First-principles data

r2SCAN run on orthorhombic CaCu2O3 in Pmmn, No. 59 finished: longest O bond length in the first coordination shell = 2.039 angstrom